DFT results

Compound; Space group; Case; Theory; Result; observed
Ag2SiS3; P21/c; -; AMSET (on r2SCAN's bands); "μ_e in the photovoltaic cell 59.7 cm2/V·s; μ_h in the photovoltaic cell 2.8 cm2/V·s"; -
Pb2HfZrO6; R3; -; the RPA on formation and cohesion (on r2SCAN's orbitals); cohesive energy E_coh from ACFDT-RPA 6.03 eV atom⁻¹; -
pyrophanite (MnTiO3); R-3; -; r2SCAN+U; "crystallographic density D_x 4.59 g cm⁻³; formation energy with respect to competing phases -32 meV per atom"; density 4.53 g/cm³ (pycnometry)
Nb4VS8; P6_3/mmc; -; r2SCAN+rVV10; atomic volume 17.9 A^3/atom; -
Mo2NiB2; Immm; -; DFT-r2SCAN; total magnetic moment per atom 0.00 μ_B/atom; -
TiCu2P (116); I4_1/amd; -; DFT-r2SCAN; γ_surf 1.37 J/m²; -
Sr3(BO3)2; R-3c; -; DFT-r2SCAN; computed bandgap energy 5.18 eV; -
Cr3GeN; P-421m; -; DFT-r2SCAN; formation energy from the elements -0.32 eV atom⁻¹; -
AlNb3O9; P-6c2; -; DFT-r2SCAN; total magnetic moment per atom 0.00 μ_B/atom; -
Li2Ni2Si; R-3m; -; DFT-r2SCAN; "crystallographic density D_x 4.73 g cm⁻³; formation energy with respect to competing phases 49 meV per atom; cohesive energy of the solid 3.76 eV atom⁻¹; total density of states (TDOS) at E_F 0.38 per eV per atom"; -
KNa2YI6; R3; -; diffusion Monte Carlo on cohesion (with LDA's fixed nodes); atomisation energy per atom calculated with diffusion QMC 3.17 eV atom⁻¹; -
LaSnF7; P21/c; -; DFT-r2SCAN; atomic volume 16.4 A^3/atom; -
Fe4Ni (310); I4/m; -; DFT-r2SCAN; work function Φ 4.75 eV; -
Y2RhGa3; Cm; -; DFT-r2SCAN; "crystallographic density D_x 6.89 g cm⁻³; formation energy with respect to competing phases 37 meV per atom; cohesive energy of the solid 4.53 eV atom⁻¹; total density of states (TDOS) at E_F 0.58 per eV per atom"; -
Hf2Ni3Si; P6_3/mmc; -; DFT-r2SCAN; atomic volume 13.7 A^3/atom; -
NiOsO4; Cmmm; -; DFT-r2SCAN; atomic volume 10.2 A^3/atom; -
NaBaAlH6; Pnma; -; DFT-r2SCAN; atomic volume 12.5 A^3/atom; -
Th2S3-type Ti2O3; Pnma; -; r2SCAN+U; computed bandgap energy 0.88 eV; Ti2O3 (corundum, R-3c): band gap 0.1 eV (approximate, low-temperature insulating phase)
EuZnGe; P63/mmc; (10-12) surface; DFT-r2SCAN; work function Φ 3.57 eV; -
ScMgCo4B4; P4/mmm; -; DFT-r2SCAN; bulk elastic modulus 188 GPa; -
Mn5Ge3 (11-22); P6_3/mcm; -; DFT-r2SCAN; γ_surf 1.20 J/m²; -
MnGe2Se4; R-3m; -; DFT-HSE06; computed bandgap energy 0.00 eV; -
Nd2Fe15Al2; R-3m; -; DFT-r2SCAN; bulk elastic modulus 117 GPa; -
Sr2YTaO6; I4/m; -; DFT-r2SCAN; total magnetic moment per atom 0.00 μ_B/atom; -